Computed values

PBEsol+DMFT predicts that FeHfBC (P4/nmm) (remark: not the ground state) has a largest screened d-shell local moment in the paramagnetic phase of 0.784 μB, a maximum short-time (τ = 0) d-shell moment of 1.869 μB and a mass enhancement factor of 2.025.
PBEsol+DMFT predicts that Cr2Rh3 (I4/mmm) has a largest screened d-shell local moment in the paramagnetic phase of 0.658 μB, a maximum short-time (τ = 0) d-shell moment of 2.214 μB and a mass enhancement factor of 1.494.
PBEsol+DMFT gives CrSi2 (Fddd) a largest screened d-shell local moment in the paramagnetic phase of 0.087 μB and a maximum short-time (τ = 0) d-shell moment of 1.815 μB.
PBEsol+DMFT predicts that Y2Mo2O7 (Fd-3m) (at 15 GPa) has a largest screened d-shell local moment in the paramagnetic phase of 1.554 μB and a maximum short-time (τ = 0) d-shell moment of 2.097 μB.
PBEsol+DMFT predicts that Fe3Ag2Ge (R-3m) (remark: not the ground state) has a largest screened d-shell local moment in the paramagnetic phase of 2.075 μB and a maximum short-time (τ = 0) d-shell moment of 2.448 μB.
PBEsol+DMFT predicts that Co5FeCr6 (Immm) has a largest screened d-shell local moment in the paramagnetic phase of 1.667 μB, a maximum short-time (τ = 0) d-shell moment of 2.591 μB and a mass enhancement factor of 3.135.
PBEsol+DMFT predicts that Pd6ZnHf (P4/mmm) has a largest screened d-shell local moment in the paramagnetic phase of 0.043 μB, a maximum short-time (τ = 0) d-shell moment of 0.557 μB and a mass enhancement factor of 1.015.
PBEsol+DMFT gives Co2Fe3 (P-3m1) a largest screened d-shell local moment in the paramagnetic phase of 2.348 μB and a maximum short-time (τ = 0) d-shell moment of 2.636 μB.
PBEsol+DMFT predicts that FePtGa2 (P4/mmm) (on the lattice of FeNiGa2) has a largest screened d-shell local moment in the paramagnetic phase of 0.323 μB, a maximum short-time (τ = 0) d-shell moment of 1.671 μB and a mass enhancement factor of 1.499.
PBEsol+DMFT gives PdO2F (C2221) (+1.5% biaxial strain in the (010) plane) a largest screened d-shell local moment in the paramagnetic phase of 0.720 μB and a maximum short-time (τ = 0) d-shell moment of 1.279 μB.
PBEsol+DMFT gives HfMgTi2Sb2 (I4mm) a largest screened d-shell local moment in the paramagnetic phase of 0.341 μB, a maximum short-time (τ = 0) d-shell moment of 1.705 μB and a mass enhancement factor of 1.252.
PBEsol+DMFT predicts that InNi3Y2Ge4 (P-4m2) has a largest screened d-shell local moment in the paramagnetic phase of 0.061 μB, a maximum short-time (τ = 0) d-shell moment of 0.981 μB and a mass enhancement factor of 1.161.
PBEsol+DMFT predicts that ZnCuS2O8 (C2/m) (+0.75% biaxial strain in the (001) plane) has a largest screened d-shell local moment in the paramagnetic phase of 0.963 μB and a maximum short-time (τ = 0) d-shell moment of 0.986 μB.
PBEsol+DMFT gives GaCoF6 (R-3) a largest screened d-shell local moment in the paramagnetic phase of 3.819 μB and a maximum short-time (τ = 0) d-shell moment of 3.840 μB.
PBEsol+DMFT gives InCr6P (Pm-3) a largest screened d-shell local moment in the paramagnetic phase of 0.177 μB, a maximum short-time (τ = 0) d-shell moment of 1.962 μB and a mass enhancement factor of 1.286.
PBEsol+DMFT gives RhTa4Si (I422) a largest screened d-shell local moment in the paramagnetic phase of 0.032 μB, a maximum short-time (τ = 0) d-shell moment of 1.266 μB and a mass enhancement factor of 1.007.
PBEsol+DMFT gives FePd7 (I4/mmm) a largest screened d-shell local moment in the paramagnetic phase of 3.082 μB and a maximum short-time (τ = 0) d-shell moment of 3.184 μB.
PBEsol+DMFT gives Ir4Mn (C2/m) a largest screened d-shell local moment in the paramagnetic phase of 2.521 μB and a maximum short-time (τ = 0) d-shell moment of 3.015 μB.
PBEsol+DMFT gives Ba2Pd3O5 (Cmmm) a largest screened d-shell local moment in the paramagnetic phase of 0.031 μB and a maximum short-time (τ = 0) d-shell moment of 0.803 μB.
PBEsol+DMFT predicts that Co8MoNb2Ta (P3m1) (at 2.5 GPa) has a largest screened d-shell local moment in the paramagnetic phase of 0.330 μB, a maximum short-time (τ = 0) d-shell moment of 1.792 μB and a mass enhancement factor of 1.403.
PBEsol+DMFT predicts that ZrNiGeAs (P4/nmm) (at 4 GPa) has a largest screened d-shell local moment in the paramagnetic phase of 0.133 μB, a maximum short-time (τ = 0) d-shell moment of 0.971 μB and a mass enhancement factor of 1.235.
PBEsol+DMFT gives CrAuTe4 (P2/m) a largest screened d-shell local moment in the paramagnetic phase of 3.252 μB and a maximum short-time (τ = 0) d-shell moment of 3.486 μB.
PBEsol+DMFT predicts that Y2TiIrSi2 (P-4m2) (on the lattice of Y2TiCoSi2) has a largest screened d-shell local moment in the paramagnetic phase of 0.172 μB, a maximum short-time (τ = 0) d-shell moment of 1.588 μB and a mass enhancement factor of 1.046.
PBEsol+DMFT gives Ni2IrSi4 (R-3m) a largest screened d-shell local moment in the paramagnetic phase of 0.000 μB, a maximum short-time (τ = 0) d-shell moment of 0.974 μB and a mass enhancement factor of 1.051.